Calculated properties

| Crystal | Space group | System | Theory | Remark | Result |
|---|---|---|---|---|---|
| GdBiO3 | Cm | - | PBEsol+SOC | - | highest spin moment of any atom 6.735 μB; largest absolute orbital contribution to an atom's magnetic moment 0.017 μB |
| Rh3Sn4 | - | (100) film, about 12 Å thick | HSE06 | - | work function 4.2 eV |
| monoclinic Ni2Ti3Zr2(110) surface | C2/m | 14.3 Å film | r²SCAN | - | γ_surf 2.3 J m-2 |
| Ag4CuAl3 | P2/m | (110) surface, 9.8 Å film | HSE06 | doubtful: it includes the strain energy of another functional's geometry | γ_surf 0.8 J m-2 |
| orthorhombic ordered CdS0.6Se0.4(010) surface | Imm2 | 10.5 Å film | HISS | - | electron affinity 4.0 eV |
| monoclinic Ba2CN2I2 | C2/m | - | HSE06 | - | theoretical lowest direct band-gap energy E_dir 4.797 eV; hole effective mass (harmonic mean over directions) 1.075 m0 |
| AgCuAl | P21/m | (001) surface, 8.2 Å film | WC | - | near-Fermi-level density of states (DOS, window half-width ≈ 0.2 eV) 0.275 states/eV per atom |
| trigonal NbHf2C3(10-10) surface | P-3m1 | 11.1 Å film | r²SCAN | - | work function 3.8 eV |
| cubic Pd12W | Im-3 | gold incorporated on the palladium sublattice, 1 in 24 | HSE06 | - | near-Fermi-level density of states (DOS, window half-width ≈ 0.4 eV) 0.592 states/eV per atom |
| VMoO5 | P4/n | W substituting for Mo, 1 in 4 | OFR2 | doubtful | total spin moment per cell 3.781 μB |
| monoclinic Ga6Te2Se3S | Cm | two-dimensional structure, 2 layers | HSE06+D3(BJ) | - | theoretical electronic band gap 2.2 eV |
| orthorhombic ordered Hf0.5Zr2.5GaO | Amm2 | - | HSE06 | - | E_f -1.4 eV atom⁻¹ |